Relaxed structures from a DFT study of AlH3 adsorbed on Al-terminated Ni2Al3(10-11)

They can include metastable forms and reference structures, such as a clean host or a free molecule. Learned potentials proposed many of the starting structures, and made any amorphous part.

A slab (Al61H3Ni30), relaxed in rev-vdW-DF2 with the first 50 atoms held:
94
Lattice="11.7163 0 0 -5.5533 10.3166 0 0 0 25" pbc="T T F"
Al 5.361 1.13 6
Al 1.908 3.193 6
Al -1.546 5.256 6
Al 6.716 7.32 6
Al 3.262 9.383 6
Al 2.685 0.572 6.107
Al 8.154 1.882 6.054
Al -0.769 2.635 6.107
Al 4.7 3.946 6.054
Al 7.493 4.698 6.107
Al 1.246 6.009 6.054
Al 4.039 6.762 6.107
Al -2.208 8.072 6.054
Al 0.585 8.825 6.107
Al 6.055 10.136 6.054
Ni 9.837 0.777 7.418
Ni 6.383 2.841 7.418
Ni 2.929 4.904 7.418
Ni -0.524 6.967 7.418
Ni -3.978 9.031 7.418
Ni 7.162 0.221 7.528
Ni 3.708 2.284 7.528
Ni 0.254 4.348 7.528
Ni -3.2 6.411 7.528
Ni 5.063 8.474 7.528
Al 2.598 0.427 8.839
Al -0.856 2.49 8.839
Al 7.407 4.553 8.839
Al 3.953 6.617 8.839
Al 0.499 8.68 8.839
Al 5.391 1.179 8.892
Al 8.184 1.932 8.946
Al 1.937 3.243 8.892
Al 4.73 3.995 8.946
Al -1.517 5.306 8.892
Al 1.276 6.059 8.946
Al 6.746 7.369 8.892
Al -2.178 8.122 8.946
Al 3.292 9.433 8.892
Al 6.085 10.185 8.946
Ni 7.074 0.074 10.257
Ni 3.62 2.138 10.257
Ni 0.166 4.201 10.257
Ni -3.287 6.264 10.257
Ni 4.975 8.328 10.257
Ni 0.945 1.582 10.366
Ni 9.207 3.645 10.366
Ni 5.753 5.708 10.366
Ni 2.299 7.771 10.366
Ni -1.155 9.835 10.366
Al 8.1 1.798 11.631
Al 4.656 3.862 11.649
Al 1.192 5.93 11.64
Al 6.011 10.049 11.647
Al 2.6 0.44 11.711
Al -0.845 2.511 11.701
Al 3.963 6.636 11.712
Al -2.264 7.976 11.673
Al 0.513 8.695 11.705
Al 5.411 1.214 11.761
Al 1.963 3.287 11.765
Al 7.438 4.604 11.751
Al -1.48 5.345 11.755
Al 6.771 7.421 11.763
Al 3.317 9.474 11.769
Ni 0.829 1.428 13.179
Ni 6.416 2.896 13.24
Ni 9.086 3.456 13.166
Ni 5.662 5.535 13.213
Ni 2.198 7.586 13.194
Ni -1.255 9.668 13.18
Ni 9.895 0.863 13.262
Ni 2.969 4.986 13.269
Ni -0.489 7.067 13.258
Ni -3.917 9.089 13.282
Al 7.987 1.589 14.404
Al -0.744 2.744 14.449
Al 4.546 3.697 14.434
Al -1.635 5.277 14.437
Al 1.042 5.727 14.402
Al 5.927 9.899 14.419
Al 2.694 0.624 14.47
Al 5.331 1.116 14.467
Al 1.894 3.176 14.466
Al 4.07 6.808 14.464
Al 6.704 7.311 14.512
Al 0.641 8.898 14.459
Al 3.287 9.349 14.473
Al 7.47 4.606 14.568
Al -2.254 7.977 14.583
H 6.894 7.228 16.264
H -2.394 7.844 16.3
Al -3.346 6.317 16.483
H -3.154 5.995 18.03

A slab (Al61H3Ni30), relaxed in rev-vdW-DF2 with the first 50 atoms held:
94
Lattice="11.7163 0 0 -5.5533 10.3166 0 0 0 25" pbc="T T F"
Al 5.361 1.13 6
Al 1.908 3.193 6
Al -1.546 5.256 6
Al 6.716 7.32 6
Al 3.262 9.383 6
Al 2.685 0.572 6.107
Al 8.154 1.882 6.054
Al -0.769 2.635 6.107
Al 4.7 3.946 6.054
Al 7.493 4.698 6.107
Al 1.246 6.009 6.054
Al 4.039 6.762 6.107
Al -2.208 8.072 6.054
Al 0.585 8.825 6.107
Al 6.055 10.136 6.054
Ni 9.837 0.777 7.418
Ni 6.383 2.841 7.418
Ni 2.929 4.904 7.418
Ni -0.524 6.967 7.418
Ni -3.978 9.031 7.418
Ni 7.162 0.221 7.528
Ni 3.708 2.284 7.528
Ni 0.254 4.348 7.528
Ni -3.2 6.411 7.528
Ni 5.063 8.474 7.528
Al 2.598 0.427 8.839
Al -0.856 2.49 8.839
Al 7.407 4.553 8.839
Al 3.953 6.617 8.839
Al 0.499 8.68 8.839
Al 5.391 1.179 8.892
Al 8.184 1.932 8.946
Al 1.937 3.243 8.892
Al 4.73 3.995 8.946
Al -1.517 5.306 8.892
Al 1.276 6.059 8.946
Al 6.746 7.369 8.892
Al -2.178 8.122 8.946
Al 3.292 9.433 8.892
Al 6.085 10.185 8.946
Ni 7.074 0.074 10.257
Ni 3.62 2.138 10.257
Ni 0.166 4.201 10.257
Ni -3.287 6.264 10.257
Ni 4.975 8.328 10.257
Ni 0.945 1.582 10.366
Ni 9.207 3.645 10.366
Ni 5.753 5.708 10.366
Ni 2.299 7.771 10.366
Ni -1.155 9.835 10.366
Al 8.116 1.794 11.636
Al 4.647 3.863 11.634
Al 1.199 5.923 11.634
Al -2.268 7.997 11.636
Al 2.61 0.437 11.703
Al -0.853 2.505 11.702
Al 7.411 4.567 11.701
Al 3.98 6.663 11.744
Al 0.509 8.69 11.701
Al 5.992 10.03 11.686
Al 5.418 1.219 11.765
Al 1.958 3.278 11.758
Al -1.495 5.348 11.765
Al 6.78 7.396 11.8
Al 3.299 9.476 11.8
Ni 0.849 1.421 13.169
Ni 9.083 3.475 13.191
Ni 2.961 4.957 13.228
Ni 5.619 5.526 13.193
Ni 2.202 7.567 13.193
Ni -1.245 9.645 13.191
Ni 9.918 0.855 13.259
Ni 6.45 2.911 13.264
Ni -0.494 7.059 13.264
Ni -3.948 9.138 13.259
Al 8.021 1.577 14.402
Al 4.538 3.646 14.395
Al 7.507 4.799 14.445
Al 1.06 5.725 14.396
Al -2.413 7.811 14.402
Al 0.667 8.885 14.445
Al 2.744 0.632 14.452
Al 5.377 1.096 14.462
Al -0.745 2.714 14.452
Al 1.894 3.171 14.469
Al -1.583 5.254 14.462
Al 6.641 7.346 14.521
Al 3.321 9.33 14.52
Al 3.966 6.639 14.61
Al 6.019 10.077 14.639
H 3.976 6.658 16.277
H 5.977 10.009 16.306
Al 4.978 8.333 16.408
H 4.967 8.315 17.994

A slab (Al61H3Ni30), relaxed in rev-vdW-DF2 with the first 50 atoms held:
94
Lattice="11.7163 0 0 -5.5533 10.3166 0 0 0 25" pbc="T T F"
Al 5.361 1.13 6
Al 1.908 3.193 6
Al -1.546 5.256 6
Al 6.716 7.32 6
Al 3.262 9.383 6
Al 2.685 0.572 6.107
Al 8.154 1.882 6.054
Al -0.769 2.635 6.107
Al 4.7 3.946 6.054
Al 7.493 4.698 6.107
Al 1.246 6.009 6.054
Al 4.039 6.762 6.107
Al -2.208 8.072 6.054
Al 0.585 8.825 6.107
Al 6.055 10.136 6.054
Ni 9.837 0.777 7.418
Ni 6.383 2.841 7.418
Ni 2.929 4.904 7.418
Ni -0.524 6.967 7.418
Ni -3.978 9.031 7.418
Ni 7.162 0.221 7.528
Ni 3.708 2.284 7.528
Ni 0.254 4.348 7.528
Ni -3.2 6.411 7.528
Ni 5.063 8.474 7.528
Al 2.598 0.427 8.839
Al -0.856 2.49 8.839
Al 7.407 4.553 8.839
Al 3.953 6.617 8.839
Al 0.499 8.68 8.839
Al 5.391 1.179 8.892
Al 8.184 1.932 8.946
Al 1.937 3.243 8.892
Al 4.73 3.995 8.946
Al -1.517 5.306 8.892
Al 1.276 6.059 8.946
Al 6.746 7.369 8.892
Al -2.178 8.122 8.946
Al 3.292 9.433 8.892
Al 6.085 10.185 8.946
Ni 7.074 0.074 10.257
Ni 3.62 2.138 10.257
Ni 0.166 4.201 10.257
Ni -3.287 6.264 10.257
Ni 4.975 8.328 10.257
Ni 0.945 1.582 10.366
Ni 9.207 3.645 10.366
Ni 5.753 5.708 10.366
Ni 2.299 7.771 10.366
Ni -1.155 9.835 10.366
Al 8.096 1.804 11.641
Al 4.659 3.857 11.641
Al 1.184 5.937 11.626
Al 6.021 10.046 11.626
Al 2.629 0.458 11.745
Al -0.846 2.514 11.7
Al 1.957 3.3 11.745
Al 7.424 4.582 11.718
Al 3.969 6.637 11.7
Al -2.259 7.986 11.688
Al 0.511 8.722 11.745
Al 3.333 9.477 11.745
Al 5.411 1.213 11.805
Al -1.49 5.343 11.755
Al 6.765 7.411 11.755
Ni 9.896 0.867 13.236
Ni 0.817 1.402 13.176
Ni 9.093 3.456 13.205
Ni 2.981 4.998 13.236
Ni 5.642 5.519 13.205
Ni -0.504 7.046 13.241
Ni 2.201 7.574 13.176
Ni -3.919 9.085 13.241
Ni 6.439 2.933 13.258
Ni -1.258 9.662 13.307
Al 7.995 1.59 14.417
Al 1.911 3.179 14.428
Al 4.519 3.668 14.418
Al -1.597 5.27 14.443
Al 1.062 5.719 14.379
Al 6.752 7.281 14.443
Al 3.249 9.379 14.428
Al 5.888 9.836 14.379
Al 5.379 1.161 14.542
Al -0.721 2.72 14.45
Al 7.512 4.729 14.491
Al 4.091 6.844 14.45
Al 2.591 0.596 14.554
Al -2.321 7.883 14.609
Al 0.652 8.755 14.553
H 2.679 0.301 16.215
H 0.349 8.694 16.215
H -2.024 8.379 16.278
Al -1.125 9.883 16.358

A slab (Al61H3Ni30), relaxed in rev-vdW-DF2 with the first 50 atoms held:
94
Lattice="11.7163 0 0 -5.5533 10.3166 0 0 0 25" pbc="T T F"
Al 5.361 1.13 6
Al 1.908 3.193 6
Al -1.546 5.256 6
Al 6.716 7.32 6
Al 3.262 9.383 6
Al 2.685 0.572 6.107
Al 8.154 1.882 6.054
Al -0.769 2.635 6.107
Al 4.7 3.946 6.054
Al 7.493 4.698 6.107
Al 1.246 6.009 6.054
Al 4.039 6.762 6.107
Al -2.208 8.072 6.054
Al 0.585 8.825 6.107
Al 6.055 10.136 6.054
Ni 9.837 0.777 7.418
Ni 6.383 2.841 7.418
Ni 2.929 4.904 7.418
Ni -0.524 6.967 7.418
Ni -3.978 9.031 7.418
Ni 7.162 0.221 7.528
Ni 3.708 2.284 7.528
Ni 0.254 4.348 7.528
Ni -3.2 6.411 7.528
Ni 5.063 8.474 7.528
Al 2.598 0.427 8.839
Al -0.856 2.49 8.839
Al 7.407 4.553 8.839
Al 3.953 6.617 8.839
Al 0.499 8.68 8.839
Al 5.391 1.179 8.892
Al 8.184 1.932 8.946
Al 1.937 3.243 8.892
Al 4.73 3.995 8.946
Al -1.517 5.306 8.892
Al 1.276 6.059 8.946
Al 6.746 7.369 8.892
Al -2.178 8.122 8.946
Al 3.292 9.433 8.892
Al 6.085 10.185 8.946
Ni 7.074 0.074 10.257
Ni 3.62 2.138 10.257
Ni 0.166 4.201 10.257
Ni -3.287 6.264 10.257
Ni 4.975 8.328 10.257
Ni 0.945 1.582 10.366
Ni 9.207 3.645 10.366
Ni 5.753 5.708 10.366
Ni 2.299 7.771 10.366
Ni -1.155 9.835 10.366
Al 4.646 3.861 11.633
Al 6.006 10.047 11.633
Al 2.615 0.446 11.7
Al 8.107 1.803 11.653
Al -0.846 2.511 11.707
Al 7.421 4.572 11.707
Al 1.171 5.928 11.684
Al 3.962 6.641 11.7
Al -2.243 7.967 11.684
Al 5.412 1.233 11.754
Al 1.964 3.283 11.751
Al -1.493 5.346 11.812
Al 6.768 7.412 11.751
Al 0.518 8.712 11.77
Al 3.329 9.476 11.754
Ni 0.836 1.392 13.158
Ni 9.103 3.47 13.243
Ni 2.988 4.971 13.228
Ni 5.638 5.523 13.158
Ni 2.206 7.604 13.171
Ni -3.947 9.114 13.228
Ni -1.258 9.673 13.171
Ni 9.897 0.873 13.269
Ni 6.44 2.938 13.269
Ni -0.484 7.036 13.372
Al 5.334 1.126 14.439
Al 7.98 1.59 14.425
Al 1.908 3.159 14.442
Al 4.542 3.697 14.418
Al 6.685 7.304 14.442
Al 3.272 9.357 14.438
Al 5.911 9.878 14.418
Al 2.708 0.615 14.451
Al -0.687 2.716 14.452
Al 7.525 4.809 14.451
Al 1.227 5.787 14.541
Al 4.066 6.802 14.451
Al -2.394 7.95 14.541
Al -1.553 5.246 14.582
Al 0.629 8.898 14.601
H 1.085 6.059 16.218
Al -0.408 7.163 16.212
H -2.088 7.956 16.219
H -1.298 5.674 16.357

A slab (Al61H3Ni30), relaxed in rev-vdW-DF2 with the first 50 atoms held:
94
Lattice="11.7163 0 0 -5.5533 10.3166 0 0 0 25" pbc="T T F"
Al 5.361 1.13 6
Al 1.908 3.193 6
Al -1.546 5.256 6
Al 6.716 7.32 6
Al 3.262 9.383 6
Al 2.685 0.572 6.107
Al 8.154 1.882 6.054
Al -0.769 2.635 6.107
Al 4.7 3.946 6.054
Al 7.493 4.698 6.107
Al 1.246 6.009 6.054
Al 4.039 6.762 6.107
Al -2.208 8.072 6.054
Al 0.585 8.825 6.107
Al 6.055 10.136 6.054
Ni 9.837 0.777 7.418
Ni 6.383 2.841 7.418
Ni 2.929 4.904 7.418
Ni -0.524 6.967 7.418
Ni -3.978 9.031 7.418
Ni 7.162 0.221 7.528
Ni 3.708 2.284 7.528
Ni 0.254 4.348 7.528
Ni -3.2 6.411 7.528
Ni 5.063 8.474 7.528
Al 2.598 0.427 8.839
Al -0.856 2.49 8.839
Al 7.407 4.553 8.839
Al 3.953 6.617 8.839
Al 0.499 8.68 8.839
Al 5.391 1.179 8.892
Al 8.184 1.932 8.946
Al 1.937 3.243 8.892
Al 4.73 3.995 8.946
Al -1.517 5.306 8.892
Al 1.276 6.059 8.946
Al 6.746 7.369 8.892
Al -2.178 8.122 8.946
Al 3.292 9.433 8.892
Al 6.085 10.185 8.946
Ni 7.074 0.074 10.257
Ni 3.62 2.138 10.257
Ni 0.166 4.201 10.257
Ni -3.287 6.264 10.257
Ni 4.975 8.328 10.257
Ni 0.945 1.582 10.366
Ni 9.207 3.645 10.366
Ni 5.753 5.708 10.366
Ni 2.299 7.771 10.366
Ni -1.155 9.835 10.366
Al 8.108 1.798 11.643
Al 4.648 3.865 11.643
Al 1.194 5.935 11.637
Al -2.262 7.982 11.618
Al 6.015 10.054 11.638
Al 2.614 0.474 11.741
Al -0.837 2.493 11.708
Al 7.419 4.574 11.707
Al 3.946 6.635 11.708
Al 0.533 8.716 11.741
Al 5.42 1.228 11.765
Al 1.948 3.295 11.77
Al -1.492 5.337 11.763
Al 6.761 7.406 11.763
Al 3.333 9.467 11.77
Ni -1.264 9.652 13.121
Ni 6.441 2.937 13.241
Ni 9.114 3.464 13.191
Ni 5.638 5.54 13.191
Ni -0.481 7.024 13.226
Ni -3.948 9.096 13.226
Ni 9.886 0.865 13.261
Ni 0.847 1.345 13.285
Ni 2.983 4.989 13.261
Ni 2.137 7.573 13.284
Al 8.012 1.666 14.437
Al -0.681 2.743 14.443
Al 4.577 3.718 14.437
Al 1.039 5.633 14.391
Al 4.092 6.89 14.443
Al -2.361 7.815 14.37
Al 5.822 9.775 14.391
Al 5.373 1.149 14.455
Al 2.011 3.088 14.461
Al 7.516 4.736 14.472
Al -1.594 5.255 14.468
Al 6.737 7.277 14.468
Al 3.12 9.424 14.461
Al 2.725 0.454 14.605
Al 0.462 8.804 14.605
H -0.199 8.76 16.265
H -2.554 10.169 16.265
Al 4.717 0.051 16.654
H 4.817 0.219 18.237
